The etch step *Mg + *OH + HBr(g) → *Mg-Br + H2O(g) (HBr turning OH into H2O) on hydroxylated MgO(111), with 13.1 bridging OH per nm² (0.91 nm² cell) was studied in r²SCAN+rVV10, where its bond length d_Mg–Br in the product for the bond formed in the reaction equals 2.96 Å.